Computed values

Q: What does DFT-LDA give for ordered W0.5Mo0.5 (Cmmm) (same cell size and shape as TaMo)?
A: The DOS near E_F (about ±0.2 eV) is 0.562 states/eV per atom and the mean carrier speed at the Fermi energy is 7.463 10⁵ m/s.

Task: estimate the GAM result for PbSiC (Cm).
Answer: DOS near E_F (about ±0.2 eV) 0.331 states/eV per atom

Q: What does HSE06 hybrid DFT give for ScCuSi (P6_3/mmc) (+1.6% (0001) biaxial strain, out-of-plane dimension fixed)?
A: The DOS near E_F (about ±0.2 eV) is 0.257 states/eV per atom, the strain energy is 8.004 meV/atom and the half-trace of the in-plane stress tensor (compression negative) is 4.793 GPa.

Q: What does DFT-LDA give for NaRhCl6 (R-3)?
A: The DOS near E_F (about ±0.2 eV) is 0.968 states/eV per atom.

Task: estimate the LAK result for Hf4Ga2CN (P-3m1) (remark: doubtful: the average over energy may be far from the value at the Fermi level itself, and can even change the other way).
Answer: DOS near E_F (about ±0.2 eV) 0.322 states/eV per atom

Task: estimate the GGA-PBEsol result for TiTaZn4 (P4/mmm) (same cell size and shape as TiVZn4).
Answer: DOS near E_F (about ±0.2 eV) 0.474 states/eV per atom, orientationally averaged unscreened plasma frequency 5.470 eV, in-plane Drude plasma frequency 6.090 eV, intraband plasma energy for polarisation parallel to the c axis 3.947 eV, direction-averaged ρλ 10.63 10⁻¹⁶ Ω m² and resistivity–mean free path product in the basal plane 8.573 10⁻¹⁶ Ω m²

Q: What does optB88-vdW give for Ti2Zn3Ga (Pmm2) (same cell size and shape as Zr2Zn3Ga)?
A: The DOS near E_F (about ±0.2 eV) is 0.761 states/eV per atom.

Q: What does WC give for La2PTe (R-3m)?
A: The DOS near E_F (about ±0.2 eV) is 0.463 states/eV per atom and the mean carrier speed at the Fermi energy is 4.897 10⁵ m/s.

Q: What does DFT-LDA give for NbRuNiAl (I-4m2) (under 4 GPa)?
A: The DOS near E_F (about ±0.2 eV) is 0.664 states/eV per atom and the mean carrier speed at the Fermi energy is 2.413 10⁵ m/s.

Task: estimate the AM05 result for CrAu5 (P2/m) (remark: not the ground state).
Answer: DOS near E_F (about ±0.2 eV) 0.384 states/eV per atom, spin polarization ratio near the Fermi energy 4.15 % and largest on-site spin moment 3.873 Bohr magnetons

Task: estimate the r2SCAN meta-GGA result for YCo2NiB (P4/mmm) (on the lattice of YRh2NiB).
Answer: DOS near E_F (about ±0.2 eV) 0.468 states/eV per atom, spin polarization ratio near the Fermi energy 12.59 % and largest on-site spin moment 1.666 Bohr magnetons

Q: What does HSE12 give for Hf2RuPd (Fm-3m)?
A: The DOS near E_F (about ±0.2 eV) is 0.508 states/eV per atom and the mean carrier speed at the Fermi energy is 6.020 10⁵ m/s.

Q: What does GGA-PBEsol give for SnSi4 (Imma) (on the lattice of GeSi4)?
A: The DOS near E_F (about ±0.2 eV) is 0.124 states/eV per atom.

Task: estimate the WC result for Nb4CN3 (Cmm2).
Answer: DOS near E_F (about ±0.2 eV) 0.407 states/eV per atom

Task: estimate the DFT-LDA result for Co2AlGe2 (P-3m1).
Answer: DOS near E_F (about ±0.2 eV) 0.357 states/eV per atom, G_H 76.73 GPa, polycrystalline Young's modulus (Hill) 199.5 GPa, elastic stiffness c11 253.0 GPa, elastic stiffness c12 98.28 GPa and elastic stiffness c13 111.2 GPa

Task: estimate the optB88-vdW result for IrCu2 (C2/m).
Answer: DOS near E_F (about ±0.2 eV) 1.233 states/eV per atom

Task: estimate the r2SCAN meta-GGA result for Zr2TaIr (P4_2/mmc).
Answer: DOS near E_F (about ±0.2 eV) 0.884 states/eV per atom

Q: What does GGA-PBEsol give for MgCu2-type SrPt2?
A: The DOS near E_F (about ±0.2 eV) is 0.694 states/eV per atom, the G_H is 59.38 GPa, the polycrystalline Young's modulus (Hill) is 155.6 GPa, the elastic stiffness c11 is 200.0 GPa, the elastic stiffness c12 is 105.2 GPa and the elastic stiffness c44 is 69.06 GPa.

Task: estimate the BEEF-vdW result for Li4Co (I4/m).
Answer: DOS near E_F (about ±0.2 eV) 0.627 states/eV per atom, spin polarization ratio near the Fermi energy -42.36 % and largest on-site spin moment 1.541 Bohr magnetons

Task: estimate the DFT-LDA result for TiZrAg (I4mm).
Answer: DOS near E_F (about ±0.2 eV) 0.787 states/eV per atom and mean carrier speed at the Fermi energy 3.164 10⁵ m/s

Q: What does HSE03 give for ordered PbGe0.5Sn0.5 (P3m1) (-2.4% (0001) biaxial strain, out-of-plane dimension fixed)?
A: The DOS near E_F (about ±0.2 eV) is 0.120 states/eV per atom, the strain energy is 12.05 meV/atom and the half-trace of the in-plane stress tensor (compression negative) is -2.431 GPa.

Q: What does HSE06 hybrid DFT give for NbP4 (C2/c) (same cell size and shape as MoP4)?
A: The DOS near E_F (about ±0.2 eV) is 0.302 states/eV per atom.

Task: estimate the DFT-LDA result for MgHfZn2 (Fm-3m) (on the lattice of MgTiZn2).
Answer: DOS near E_F (about ±0.2 eV) 0.247 states/eV per atom and mean carrier speed at the Fermi energy 6.469 10⁵ m/s

Task: estimate the WC result for TiAg2In (F-43m).
Answer: DOS near E_F (about ±0.2 eV) 0.665 states/eV per atom and mean carrier speed at the Fermi energy 3.052 10⁵ m/s